DFT results

KO$_{2}$Cl (Cmcm) was studied in GW (G0W0 from r2SCAN), where its calculated maximum gap around the Fermi energy equals 5.773 eV and its calculated energy gap between occupied and unoccupied states equals 5.773 eV. Within HISS+SOC, substitutional vanadium on the Nb site in a sheet of NbOBr$_{2}$ (1 in 8) is found to have a calculated maximum gap around the Fermi energy of 2.434 eV and a calculated energy gap between occupied and unoccupied states of 2.434 eV. Within r2SCAN0, In2Te5(I) (Cc) is found to have a calculated maximum gap around the Fermi energy of 2.123 eV and a calculated energy gap between occupied and unoccupied states of 2.123 eV. Within TPSSh, Ruddlesden-Popper Mn$_{2}$Sr$_{3}$O$_{7}$ (remark: not the ground state) is found to have a calculated maximum gap around the Fermi energy of 0.582 eV, a calculated energy gap between occupied and unoccupied states of 0.582 eV and a maximum local spin moment of 2.674 Bohr magnetons.